Computed values

Crystal & Space group & System & Functional & Average DOS within approximately ±0.2 eV of the Fermi level [states/eV per atom] & Spin polarization near the Fermi level [%] & max. atomic spin moment m$_s$ [Bohr magnetons] & Strain energy E$_s$ [meV per atom] & Mean in-plane stress σ$_∥$ (positive = tensile) [GPa] \\
\hline
In$_2$V$_2$O$_3$S$_3$ & C2 & -0.8% biaxial strain in the (001) plane & PBE & 0.408 & 85.57 & 1.363 & 1.109 & -1.252 \\